Task: estimate the MACE-MPA-0 (machine-learned potential) result for a two-dimensional crystal of Sb2SeS2 (-1.5% biaxial strain in its plane).
Answer: E(ε) − E(0) 1.758 meV per atom and average in-plane stress σ2D (+ tensile, − compressive) -0.444 N/m

Q: What does DFT-PBEsol give for Y6ScInN8 (C2/m) (+1% biaxial strain in the (001) plane)?
A: The E(ε) − E(0) is 3.029 meV per atom and the mean in-plane stress σ∥ (positive = tensile) is 3.627 GPa.

Task: estimate the SevenNet-0 (machine-learned potential) result for cubic PtPdTa6 (Pm-3, No. 200) (+1.6% uniaxial strain along [111], other dimensions held).
Answer: E(ε) − E(0) 3.116 meV per atom and uniaxial stress (tension positive) 3.546 GPa

Task: estimate the r²SCAN+rVV10 result for rhombohedral B3N2As (R32, No. 155) (-2.25% biaxial strain in the (0001) plane).
Answer: E(ε) − E(0) 16.98 meV per atom and mean in-plane stress σ∥ (positive = tensile) -9.524 GPa

Task: estimate the PET-OMat-S (machine-learned potential) result for rhombohedral In3Co4Mn (R-3m, No. 166) (+1.5% biaxial strain in the (0001) plane).
Answer: E(ε) − E(0) 5.389 meV per atom and mean in-plane stress σ∥ (positive = tensile) 3.916 GPa

Task: estimate the MACE-MPA-0 (machine-learned potential) result for 27H-SiC (+1% uniaxial strain along [11-20]).
Answer: E(ε) − E(0) 1.327 meV per atom and uniaxial stress (tension positive) 4.020 GPa

Q: What does DFT-PBEsol give for rhombohedral CdCN2 (R-3m, No. 166) (-1.6% biaxial strain in the (0001) plane)?
A: The E(ε) − E(0) is 3.006 meV per atom and the mean in-plane stress σ∥ (positive = tensile) is -2.186 GPa.

Q: What does PET-MAD-S 1.6 (machine-learned potential) give for cubic WSi (P213, No. 198) (+1.5% uniaxial strain along [111])?
A: The E(ε) − E(0) is 3.247 meV per atom and the uniaxial stress (tension positive) is 4.869 GPa.